Crystal; Space group; Case; Method; Calculated largest spacing between adjacent energy levels near the Fermi level [eV]; Calculated energy separation between the highest filled and lowest empty states [eV]
BeAg2SiS4; I-4, no. 82; In incorporated on the Si sublattice, 1 out of 5; DFT (r2SCAN); 2.523; 0.000